First-principles data

An O atom (bonded to 1 Ga and 2 Zn; to 2 Ga and 2 Zn without the defect; 3.06 Å from the defect) at an O vacancy (charge +2; the missing O was bonded to 1 Ga and 3 Zn; nearest metals Zn at 2.1 Å, Zn at 2.6 Å, Zn at 2.7 Å, Ga at 2.9 Å and In at 3.5 Å) in amorphous InGaZnO4 was studied in r2SCAN (remark: not checked against measurements; a learned potential made the glass; without the cell's charged background, about 0.2 eV higher per unit of positive charge; with the core hole its sign may differ), where its O 1s binding energy shift without final-state effects, relative to the O average in the defect-free film equals -0.34 eV and its O 1s binding energy shift without final-state effects, relative to the same atom in the absence of the defect equals -0.51 eV.

Within PBEsol, the band of the antisymmetric deformation of CH3 bonded to N (the higher in wavenumber of 2 such; 2 modes per cell) at the reacting site after the step O-H* + O-Hf(NEtMe)3* → (O)2Hf(NEtMe)2* + HNEtMe (earlier: Hf(NEtMe)4 binds at O-H and loses NEtMe as HNEtMe) on SiO<sub>2</sub> (amorphous, surface OH: 4.1 nm⁻²) (computational cell 1.5 nm² in area) (remark: such values missed their lab check in r2SCAN+rVV10; one small patch, and a learned potential made the glass; the product may have lower forms) is found to have a mean harmonic wavenumber weighted by IR intensity of 1439 cm⁻¹.